Simulation summary

At the GGA-PBEsol level, a neutral Pt vacancy in ScPtPd2 (space group P4/mmm) (32-atom cell, from the pure elements) shows an E_form of 2.31 eV. At the PET-OMAD-S (machine-learned potential) level, the (10-10) surface of CaVGe3 (space group P63/mmc) (21.3 Å film) shows a surface energy of 0.92 J/m2. At the GGA-PBEsol level, Sc₆Sn₂S (space group P-3m1) shows a cell volume per atom of 21.2 Å^3/atom. At the r²SCAN level, a (110) film of Ag₃Cu (about 8 Å thick ({100} on the underlying cubic axes), with Cd for the outermost Ag) (remark: doubtful) shows an electronic DOS in a window of about ±0.2 eV centered on the Fermi energy of 0.276 states/eV per atom. According to r2SCAN+SOC, ThSi2-type yttrium disilicide (space group I4₁/amd) has an electronic DOS in a window of about ±0.4 eV centered on the Fermi energy of 0.425 states/eV per atom. At the r²SCAN level, a NbSn₂(100) slab (space group I4/mmm) (9.1 Å film) shows a vacuum work function of 4.39 eV. According to PET-OMat-S (machine-learned potential), Nb₂FeGa₃ (space group P6₃/mmc) has a lowest zone-center optical phonon frequency (negative if imaginary) of 94.43 1/cm. According to r2SCAN+D3(BJ), As substituting for S (site 2 of 2) in Pt3S2Se2Te2 (space group P3m1) (1 in 8) has a substitutional energy of -0.08 eV.